r²SCAN gives the $\mathrm{H_{i}}$ defect in AlOs in Pm$\bar{3}$m, No. 221 (H absorbed from H$_2$ gas into its preferred site, coordinated to 2 Os and 2 Al) (remark: not checked against measurements) an E$_{sol}$ (no ZPE) of 0.58 eV and a ZPE-corrected solution energy of 0.69 eV.